Simulation summary

Compound	Space group	Method	Formation enthalpy [eV/atom]
IrV₃O₉	C2/c	DFT-r2SCAN	-2.2
Bi₈Se₇	P3̄m1	r²SCAN+rVV10	-0.3
NH4SnBr3	Pnma	r²SCAN+rVV10	-0.7
Sc6Te5S	C2/m	DFT-r2SCAN	-1.5
Sc₂Fe₃Ir	R3̄m	DFT-r2SCAN	-0.5
AuIn₃O₆	P1̄	DFT-HSE06	-1.2
ordered Hg₀.₆Cd₀.₄	Fdd2	DFT-r2SCAN	0.0
Sr₄Ir₆O₁₉	I23	DFT-r2SCAN	-1.6
Cu₄GeS₄	P2₁/c	DFT-HSE06	-0.4
Mg3MnNi2	Fd-3m	DFT-r2SCAN	-0.2
Sc₂MnFe₃	R3̄m	DFT-r2SCAN	-0.1
YPd₅Sn	P4/mmm	DFT-r2SCAN	-0.7
SrZnIn₂Sn	I4mm	r²SCAN+rVV10	-0.4
PbSc₂O₂	I4/mmm	DFT-r2SCAN	-2.7
Fe₃Pt	Fm3̄m	DFT-r2SCAN	-0.2
Ba4CoRe2O12	R-3m	DFT-r2SCAN	-2.5